Simulation summary

## otherwise clean Ge(001)-2×1, reaction PH* → P* + H* (decomposition of an adsorbed fragment; the group's H moves to a surface Ge atom that is bonded to its site) bridging neighbouring atoms of two dimers in one row (Ge and Ge), 2.56 nm² cell
r2SCAN+rVV10 results
remark: other bonds change too; the surface rearranged as it relaxed
d(H–Ge) at the TS (bond formed): 1.66 Å
transition-state interatomic distance of the P–H bond broken in the reaction: 2.26 Å
lower bound on the imaginary vibrational wavenumber of the transition state: 600 cm^-1